With LDA, we obtain for Al,Ta co-doped antipolar orthorhombic Pbca Hf0.5Zr0.5O2 with 3.12% Al and 3.12% Ta on the cation sites (relaxed lattice parameters and positions (zero stress), one Hf15Zr15AlTaO64 SQS, no configurational averaging) (remark: not checked against measurements) an energy relative to the polar Pca21 phase of -11.9 meV per formula unit.